{"formula": "hexagonal AlSb", "sg": "P63mc, hexagonal", "xc": "r²SCAN+rVV10", "shear modulus [GPa]": 32, "modulus of elasticity [GPa]": 81, "experimental value": "AlSb (F-43m): Young's modulus 83 GPa (polycrystal, 298 K); AlSb (zincblende, F-43m): shear modulus 31.1 GPa (isotropic polycrystal average)"}